At the SCAN level, Zr2InAl intermetallic (#119) shows an enthalpy of formation of -0.4 eV atom⁻¹.